We ran scalar-relativistic MP2 on an isolated neutral Cu–Hf atom pair (lowest state found, impact parameter b = 0, vs. E_cm) (remark: not checked against measurements; lacks spin-orbit coupling, which matters here; less sure, as one determinant describes the pair poorly) and found that its r_min(E = 1 eV) is 1.872 Å and its r_min(E = 100 eV) is 1.067 Å.